First-principles data

amorphous TiO2 (4.1 OH/nm²) after O-H* + RuCp2 → O-Ru(C5H5)* + CpH, H2 adsorbed, in-plane cell area 1.46 nm² / transition-state theory on optB88-vdW//r2SCAN+rVV10 (remark: not checked against measurements; includes a rearrangement of the surface; one patch of a glass that a learned potential made) / lg(k_des/s⁻¹), molecular desorption, T = 150 °C: 12.8
W(110) with a (2×1) array of threefold-coordinated O adatoms at a coverage of 0.5 ML, tetrakis(dimethylamido)hafnium adsorbed on a full inhibitor layer of butanethiol (bound by BuSH → C4H9S* + ½ H2; 5.3 per nm²), less one molecule per cell,, in-plane cell area 1.70 nm² / transition-state theory on optB88-vdW//r2SCAN+rVV10 (remark: not checked against measurements; the reference layer relaxed to a lower form; with estimated vibrations) / lg(k_des/s⁻¹), molecular desorption, T = 150 °C: 10.4 / lg(k_des/s⁻¹), molecular desorption, T = 250 °C: 12.1
bare platinum(111), tricarbonyl(trimethylenemethane)ruthenium adsorbed on a full inhibitor layer of 3-hexyne (bound by hexyne → C6H9* + ½ H2; 3.0 per nm²), in-plane cell area 1.67 nm² / transition-state theory on rev-vdW-DF2//r2SCAN+rVV10 (remark: not checked against measurements; with estimated vibrations) / lg(k_des/s⁻¹), molecular desorption, T = 150 °C: 12.4
amorphous HfO2 with 6.7 OH per nm², carrying the product of O-H* + CoCp2 → O-Co(C5H5)* + CpH, H2 adsorbed, 1.19 nm² cell / transition-state theory on ωB97M-V//r2SCAN+rVV10 (remark: not checked against measurements; one patch of a glass that a learned potential made; the precursor's own reaction is doubtful; the reference surface relaxed to a lower form) / lg(k_des/s⁻¹), molecular desorption, T = 150 °C: 12.6 / lg(k_des/s⁻¹), molecular desorption, T = 250 °C: 12.6 / lg(k_des/s⁻¹), molecular desorption, T = 350 °C: 12.6 / lg(k_des/s⁻¹), molecular desorption, T = 450 °C: 12.5
wurtzite CoO(0001) with 5.7 bridging OH per nm² (a model of native cobalt oxide), HfCl4 adsorbed on a full inhibitor layer of 3-hexyne (bound by hexyne + H* → C6H11*; 2.8 per nm²), in-plane cell area 1.40 nm² / transition-state theory on optB88-vdW//r2SCAN+rVV10 (remark: not checked against measurements; this method nearly closes the oxide's gap; with estimated vibrations) / lg(k_des/s⁻¹), molecular desorption, T = 150 °C: 12.0 / lg(k_des/s⁻¹), molecular desorption, T = 250 °C: 12.9
a-SiO2 (4.1 OH/nm²), Si(NCO)4 adsorbed on a full inhibitor layer of (dimethylamino)trimethylsilane (bound by SiMe3(NMe2) + H* → SiC3H9* + C2H7N; 2.8 per nm²), in-plane cell area 1.45 nm² / transition-state theory on rev-vdW-DF2//r2SCAN+rVV10 (remark: not checked against measurements; one patch of a glass that a learned potential made; the slab has a lower form; with estimated vibrations) / lg(k_des/s⁻¹), molecular desorption, T = 150 °C: 12.0
bare molybdenum(110), Mo(CO)6 adsorbed on a full inhibitor layer of hexafluoroacetylacetone (enol) (bound by Hhfac → C5HO2F6* + ½ H2; 2.6 per nm²), less one molecule per cell,, in-plane cell area 1.54 nm² / transition-state theory on optB88-vdW//r2SCAN+rVV10 (remark: not checked against measurements; with estimated vibrations) / lg(k_des/s⁻¹), molecular desorption, T = 150 °C: 7.1 / lg(k_des/s⁻¹), molecular desorption, T = 250 °C: 9.7 / lg(k_des/s⁻¹), molecular desorption, T = 350 °C: 11.4
bare (100) face of TiN, Mo(CO)6 adsorbed on a full inhibitor layer of ethanethiol (bound by EtSH → C2H5S* + ½ H2; 5.0 per nm²), in-plane cell area 1.78 nm² / transition-state theory on r2SCAN+rVV10 (remark: not checked against measurements; its electronic state is in doubt; with estimated vibrations) / lg(k_des/s⁻¹), molecular desorption, T = 150 °C: 12.8